Simulation summary

r2SCAN gives K substituting for Zn in Zn4SeS3 (P-43m, cubic) (ordered phase of the alloy) a Bader charge on K for defect charge state q = -1 of 0.76 e.

r2SCAN+rVV10 predicts that K on the Ge site (K(Ge)) in Ge4S3Se (P-1, No. 2) (ordered-alloy cell, site 2i, S coordination number 3, mean interatomic distance to these S atoms 2.44 Å) has a Bader charge on K for defect charge state q = -1 of 0.77 e.